First-principles data

## O2 adsorbate on TiN(111) with a mixed O/O-H termination (2:1) that completely fills the next-layer N sites, associative (non-dissociative) adsorption at 1.08 nm⁻²
r²SCAN+rVV10 results
remark: an idealized termination; at best metastable, as a reacted form is lower in r2SCAN+rVV10; a bond of the surface opens
minimum O-Ti distance between adsorbate O and surface Ti: 1.81 Å
largest change in O-O bond length on adsorption: 0.249 Å